Computed values

compound	space group	case	theory	remark	result
Ta₂NbFe₈Ga	P3m1, trigonal	neutral v_Fe center (site 3 of 4), relative to the pure elements, supercell of 36 atoms	r2SCAN	doubtful: the cells may be in different spin or electronic states, so their differences needn't come from the stated change	defect formation energy 1.86 eV
Mg5Pd4Ni	P4/mmm	Pt substituting for Pd (next to 8 Mg, 1 Ni and 5 Pd), 1 in 16	r2SCAN+rVV10	-	density of states within about 0.4 eV of the Fermi level 0.329 states/eV per atom